First-principles data

1. symmetric Σ9 (221)[1-10] tilt boundary with Ru-for-Al substitution in NiAl (CsCl prototype), solute coverage 1.35 atoms/nm²: RPBE (remark: not checked against measurements; a lower structure may exist) segregation energy at the most favourable site relative to the corresponding bulk NiAl site, negative if bound -0.82 eV
2. Li adatom on a free-standing 1H-MoS<sub>2</sub> monolayer with a single top-side S vacancy, biaxially stretched by 6%, as adsorbed, incident from above: r2SCAN+rVV10 (remark: this method missed its lab check) signed height from the midplane of the layer, positive above 2.45 angstrom
3. otherwise H-covered Ge(001) with a (2×1) reconstruction, reaction Si3H8(g) → Si2H5* + SiH3* (dissociative adsorption; Si2H5 goes to the Ge atom and SiH3 to the Sn atom) at the two atoms of one dimer (bare Ge and bare Sn), surface supercell of 2.56 nm²: transition-state theory on rev-vdW-DF2//r2SCAN+rVV10 (remark: r2SCAN+rVV10 missed its lab check on barriers; one fragment hasn't reached its own site) log rate (base 10, s⁻¹ per free site) with the gas at 1 Torr as the initial state, at 300 °C 0.5, log rate (base 10, s⁻¹ per free site) with the gas at 1 Torr as the initial state, at 400 °C 0.5, log rate (base 10, s⁻¹ per free site) with the gas at 1 Torr as the initial state, at 500 °C 0.5, log10 k (s⁻¹) for barrier crossing from the adsorbed state, 300 °C 8.0, log10 k (s⁻¹) for barrier crossing from the adsorbed state, 400 °C 8.5, log10 k (s⁻¹) for barrier crossing from the adsorbed state, 500 °C 8.9
4. non-crystalline TiSi<sub>2</sub>O<sub>6</sub>, one HCl molecule, deepest energy well in a single cell, centered 2.75 Å from the closest atom of the undisturbed matrix, with a closest contact of 1.65 Å between H and O: PBE0-D3(BJ) on r2SCAN+rVV10 geometries (remark: not checked against measurements; a learned potential made the glass; bonds of the glass change; for the intact gas, which may also react with the glass) incorporation energy E<sub>inc</sub> (free-gas reference, negative means bound) -0.37 eV
5. encounter complex of the gas-phase protolysis Ti(CH<sub>3</sub>CH(CH<sub>3</sub>)O)4 + CH<sub>3</sub>OH → Ti(CH<sub>3</sub>CH(CH<sub>3</sub>)O)3(CH<sub>3</sub>O) + CH<sub>3</sub>CH(CH<sub>3</sub>)OH, spin multiplicity 1: ωB97X-D3(BJ) H–O distance (bond formed in the reaction) 1.93 angstrom, H-O Mayer bond order (bond formed by the reaction) 0.03
6. interstitial O near the interface of amorphous HfO2 on monolayer WSe2, 0.2 Å into the monolayer WSe2 from interface 1, bonded to 1 Hf + 1 Se at charge 0, bonded to 3 Hf at charge -2: HSE06+D3(BJ) (remark: one site in one model; the defect moves or rebonds away from this site; its depth differs with its charge; this method missed its lab check) Hubbard U of the defect level, U_eff, with q = -1 as the middle charge state -2.37 eV
7. Si–Si acid hydrolysis of Si(SiH<sub>3</sub>)<sub>3</sub>-SiH<sub>3</sub> (silicon cluster model, aqueous, with H<sub>3</sub>O⁺), with 3 extra explicit water molecules and 1 M etchant, via a direct route with no adduct, other than the lowest route identified: r2SCAN-D4/SMD//B3LYP-D4 (remark: this method missed its lab check; probably too high, as the hydronium must stay beside the bond) Gibbs free energy barrier at 25 °C (largest rise from the reactants or any preceding minimum) 215.6 kJ/mol
8. bare Mo(110), band of the antisymmetric N-C stretch of CH3 bonded to N (mixed with the rock of CH3 bonded to N; one mode per cell) at the reacting site before the step NMe2* → MeN=CH2* + H* (earlier: NMe2 is adsorbed alone), 1.1 nm² cell: r2SCAN+rVV10 (remark: such values missed their lab check in r2SCAN+rVV10) harmonic vibrational wavenumber ν̃ 1104 cm⁻¹
9. first intermediate in the aqueous cleavage of the Si-Si bond of SiH(OH)-SiH2 in the ring SiH(OH)(SiH2)5 (a cluster model of amorphous silicon) by OH⁻, 3 further explicit waters, etchant at 1 mol/L, associative path; at this point: adduct: B3LYP-D4/C-PCM Si–Si distance to the leaving group 2.359 angstrom
10. tantalum disilicide (P6<sub>2</sub>22), free-standing (0001) nanofilm (thickness 1.31 nm), thickness of 6 atomic planes: RPBE on rescaled r2SCAN geometries N(E<sub>F</sub>) 0.765 states/(eV atom)
11. beta-silicon nitride, Pb<sub>Si</sub> defect, charge -1, spin 1/2, about Cs symmetry, nucleus: N with 2 Si at 1.66 Å and 1 Pb at 2.13 Å, 2.13 Å from the atom with the most spin: PBEsol on HSE06 geometries (remark: this charge is never the stable one) ¹⁴N isotropic hyperfine coupling constant 32.1 MHz, ¹⁴N anisotropic hyperfine constant b (A∥ = a + 2b) 4.85 MHz, e²Qq/h (¹⁴N) -1.96 MHz, site spin magnetisation (Voronoi-cell integration) 0.096 electrons
12. short-circuited TiN(111)/Al<sub>0.67</sub>Sc<sub>0.33</sub>N(0001)/TiN(111) capacitor with a wurtzite film and Ti-terminated electrodes, 8 cation planes thick, ordered alloy with zigzag chains of the rarer cation, rock-salt TiN strained to fit the film, single domain, with Si in place of all the outermost cations at its top interface, polarized toward the top interface: RPBE on r2SCAN+rVV10 geometries (remark: the same calculation in HSE06 missed its lab check; the electrode is strained by up to 5.6%) electron barrier Φ<sub>e</sub> at the interface with negative bound polarization charge 0.57 eV, electron barrier height for polarization directed toward the interface 1.71 eV, E<sub>F</sub> − E<sub>V</sub> at the interface that the polarisation points away from 2.40 eV, Schottky barrier for holes Φ<sub>Bp</sub> (P toward the contact) 1.26 eV
13. slab model of the tetragonal Hf<sub>0.5</sub>Zr<sub>0.5</sub>O<sub>2</sub> (101) surface (P42/nmc, free-standing, 6 cation layers), indexing cell 3.6 × 3.6 × 5.2 Å, Hf–Zr alternating-plane order, bare faces, 1 Ba-for-Hf and 1 O vacancy per 45 Å² cell, dopants in the surface cation layer: PBEsol on r2SCAN+rVV10 geometries (remark: not checked against measurements; the doped film is only metastable) Ba incorporation energy per Ba (rock-salt BaO in, monoclinic HfO<sub>2</sub> out) -1.923 eV per Ba, dopant-induced shift in the vacuum-level step ΔE<sub>vac</sub> (dopant side minus far side) -1.20 eV
14. Ir2Si-terminated MnP-type IrSi(101) / 7.3 O atoms per nm² / Ir2Si-terminated MnP-type IrSi(101) junction, aligned leads with parallel close-packed rows, layers given bottom to top: RPBE (remark: the same calculation in r2SCAN missed its lab check; an idealized interface; a lower structure may exist) work of separation along the weakest cleavage plane 2.26 J m-2
15. interstitial O in amorphous In-Ga oxide (In:Ga = 3:1), Fermi level at the conduction band minimum, against ½O2: HSE (remark: a learned potential made the glass; not checked against measurements, and a related check on crystals missed) root-mean-square deviation of the formation energy from its site average, charge 0 0.16 eV
16. substrate-free GeO<sub>2</sub> film (tetragonal rutile, P42/mnm) with (101) orientation and 10 layers of cations, clean surface: r2SCAN+rVV10 (remark: not checked against measurements) surface stress f<sub>xx</sub> (x along the 4.40 Å cell edge, tensile > 0) 0.52 N/m, in-plane surface stress normal to the 4.40 Å lattice vector (positive = tensile) 1.79 N/m, magnitude of the surface shear stress along the 4.40 Å cell edge 0.03 N/m
17. Al(CH<sub>3</sub>)F* → AlF* + CH<sub>3</sub>* on Rh(100): rev-vdW-DF2 (remark: this method puts whole depositions too far uphill) reaction energy with each species adsorbed separately -0.63 eV
18. tantalum hemicarbide (P-3m1), Li solute, rich limits from the elemental reference phases or the onset of spontaneous vacancy formation, neglecting secondary compound phases: PBEsol on r2SCAN geometries (remark: not checked against measurements) equilibrium interstitial diffusion activation energy Q in the Ta-rich limit, measured from its lowest-energy site 2.98 eV, equilibrium interstitial diffusion activation energy Q in the C-rich limit, measured from its lowest-energy site 3.98 eV
19. reaction Ru(MeCp)2* → Ru(MeCp)* + (MeCp)* on Ru(0001) precovered with 10.1 H per nm², A = 1.59 nm²: harmonic transition-state theory on optB88-vdW//rev-vdW-DF2 (remark: the same calculation in rev-vdW-DF2 missed its lab check on clean surfaces' barriers; the search may have missed a lower arrangement of the layer; DFT didn't follow the whole path; may be too fast, as any rise to the separated fragments isn't counted) base-10 logarithm of the forward reaction rate constant in s⁻¹ at 200 °C -2.3, base-10 logarithm of the forward reaction rate constant in s⁻¹ at 300 °C 0.4, base-10 logarithm of the forward reaction rate constant in s⁻¹ at 400 °C 2.2, log₁₀ of the reaction probability per gas-surface collision at 300 °C, without blocking by the layer -7.3
20. Q³ α-cristobalite SiO<sub>2</sub>(101) surface (4.9 SiOH nm⁻²), band of the Si-O stretch of OH bonded to Mg and Si (one mode per cell) at the reacting site after the step O-SiMe3* + MgCp2 → O-Mg(C5H5)* + Si(C5H5)Me3 (earlier: SiMe3(NMe2) binds at O-H and loses NMe2 as HNMe2), simulation cell of 1.6 nm²: r2SCAN+rVV10 (remark: the product may have lower forms) d<sub>avg</sub> of the bonds involved in the stretching mode 1.667 angstrom, axial component of the bond's Cartesian interatomic force constant 20.6 eV/Å²
21. amorphous gallium zinc oxide (Ga:Zn = 1:1 in atomic ratio) with interstitial hydrogen, averaged over samples: HSE06 + transition-state theory with r2SCAN prefactors (remark: a learned potential made the glass; the activation energy is too high, to judge by measurements) log10 D<sub>eff</sub> [cm²/s] (T = 100 °C, E<sub>F</sub> = CBM, trapping at q = -1) -16.9
22. tetragonal STO (I4/mcm), Rh<sub>Ti</sub> defect, overall spin moment 1 μB when the defect charge is 0, 0 μB when it is -1: HISS (remark: depends on the cell's size; may include a distortion of the host itself; such barriers missed their lab check, and real ones can be far lower) classical barrier for electron capture at charge state 0 (configuration-coordinate diagram) 0.65 eV, Marcus activation energy for electron capture by the defect in charge state 0 0.64 eV, Marcus barrier for hole capture in charge state -1 0.11 eV
23. clean ZrN(100) surface, ordered monolayer of the carboxylic acid C19H38O2 (R-COOH → RCOO* + ½ H2, R = octadecyl), 3.18 molecules/nm², 1 per cell: rev-vdW-DF2 (remark: this kind of calculation missed its lab check; such changes were mostly too negative) ΔWF upon coating 0.16 eV
24. orthorhombic antipolar HfO<sub>2</sub> (space group No. 61, Pbca) containing yttrium on 6.25% of its cation sites and charge-balancing oxygen vacancies on 1.56% of its O sites, film constrained in plane to the (111) net of the polar phase, biaxially strained by -3%, own lowest-energy orientation, alloy modeled by one Hf<sub>30</sub>Y<sub>2</sub>O<sub>63</sub> SQS: r2SCAN+rVV10 cell volume divided by the number of cation sites 32.19 Å³, σ<sub>in</sub>-plane, mean (+ tensile, − compressive) -13.0 GPa